crystal, case, functional, remark, activation energy from the adsorbed state [eV], ΔE‡ relative to the separated reactants [eV]
dimerized Si(100)-(2×1) surface saturated with one Cl atom per dimer atom, "reaction Cl* + PH2(tBu) → PH(tBu)* + HCl (PH2(tBu) = (tert-butyl)phosphine), 1.18 nm² of surface per supercell", r²SCAN+rVV10, this method missed its lab check on barriers; a higher saddle may lie on the way; the saddle may be that of another motion, 1.08, 0.79
methyl-functionalized amorphous SiO2 (model of SiOCH) with 2.8 Si-CH3/nm² and 1.4 OH/nm², "reaction PhCOOH → C7H5O2* + H* (by O-H scission, opening one of the surface's Si-O bonds; PhCOOH = benzoic acid), 1.45 nm² of surface per supercell", ωB97M-V//r²SCAN+rVV10, r2SCAN+rVV10 missed its lab check on barriers; one patch of a glass that a learned potential made; the slab may have a lower form, 1.71, 0.80